Simulation summary

compound  space group  case  theory  result
NaRbS$_{2}$Zn  C2/c, monoclinic  +5.4% [010]/[100] shear strain  PBEsol  lowest q = 0 optical phonon frequency ν$_{opt}$ (minus sign if imaginary) 41.57 cm⁻¹; average high-frequency dielectric constant 4.124; long-wavelength index of refraction (isotropic average) 2.031
HgSbP  Cm  -1.6% uniaxial strain along [010]  rVV10  lowest q = 0 optical phonon frequency ν$_{opt}$ (minus sign if imaginary) 24.84 cm⁻¹
AsNbPTa  Pc, monoclinic  (010) in-plane biaxial strain of +1.5%, no out-of-plane cell relaxation  SOGGA  lowest q = 0 optical phonon frequency ν$_{opt}$ (minus sign if imaginary) 114.4 cm⁻¹
Gd3As2Bi  P-3m1  -  r2SCAN  lowest q = 0 optical phonon frequency ν$_{opt}$ (minus sign if imaginary) 71.96 cm⁻¹
F$_{6}$SrZn$_{2}$  C2/m, monoclinic  (001) in-plane biaxial strain of +2.4%, no out-of-plane cell relaxation  PBEsol  lowest q = 0 optical phonon frequency ν$_{opt}$ (minus sign if imaginary) 72.64 cm⁻¹; average high-frequency dielectric constant 2.254; long-wavelength index of refraction (isotropic average) 1.501
NiRuSc$_{2}$  P4/mmm, tetragonal  external pressure of 10 GPa  r2SCAN  lowest q = 0 optical phonon frequency ν$_{opt}$ (minus sign if imaginary) 156.6 cm⁻¹
HfS$_{2}$  R$\bar{3}$m, rhombohedral  -  rVV10  lowest q = 0 optical phonon frequency ν$_{opt}$ (minus sign if imaginary) 134.6 cm⁻¹
GaGeSbSe  P3m1, trigonal  -  rev-vdW-DF2  lowest q = 0 optical phonon frequency ν$_{opt}$ (minus sign if imaginary) 48.29 cm⁻¹
BaILuO$_{6}$  P312, trigonal  (0001) in-plane biaxial strain of +3%, no out-of-plane cell relaxation  PBEsol  lowest q = 0 optical phonon frequency ν$_{opt}$ (minus sign if imaginary) 77.48 cm⁻¹
CaCd$_{2}$Te$_{4}$Zn  R3m, rhombohedral  -  HISS  lowest q = 0 optical phonon frequency ν$_{opt}$ (minus sign if imaginary) 17.34 cm⁻¹
KBiTi2O6  Pmm2  -  PBEsol  lowest q = 0 optical phonon frequency ν$_{opt}$ (minus sign if imaginary) 80.99 cm⁻¹; isotropic average of the lattice thermal conductivity tensor at room temperature 3.981 W/(m K); lattice thermal conductivity (κ$_{xx}$ + κ$_{yy}$ + κ$_{zz}$)/3 at room temperature with one isotope per element 3.988 W/(m K)
Ra$_{3}$Se$_{4}$Sr  Cmmm, orthorhombic  -  r2SCAN  lowest q = 0 optical phonon frequency ν$_{opt}$ (minus sign if imaginary) 44.60 cm⁻¹; average high-frequency dielectric constant 4.658; long-wavelength index of refraction (isotropic average) 2.158
C$_{3}$Ti$_{4}$V$_{2}$  P31m, trigonal  -  PBEsol  lowest q = 0 optical phonon frequency ν$_{opt}$ (minus sign if imaginary) 204.4 cm⁻¹
Sc2CdO4  R3m  -  PBEsol  lowest q = 0 optical phonon frequency ν$_{opt}$ (minus sign if imaginary) 60.79 cm⁻¹; average high-frequency dielectric constant 4.788; long-wavelength index of refraction (isotropic average) 2.188; birefringence (n$_{e}$ − n$_{o}$) 0.024
AgCuV2  P4mm  -  PBEsol  lowest q = 0 optical phonon frequency ν$_{opt}$ (minus sign if imaginary) 150.7 cm⁻¹; basal-plane resistivity due to electron-phonon scattering at room temperature 49.13 μΩ cm; phonon-limited resistivity along the c axis at room temperature 75.11 μΩ cm; λ 1.008; average distance an electron travels between collisions at room temperature 1.818 nm
AuCdNi$_{2}$  P4/mmm, tetragonal  -0.5% [100] uniaxial strain  r2SCAN  lowest q = 0 optical phonon frequency ν$_{opt}$ (minus sign if imaginary) 88.78 cm⁻¹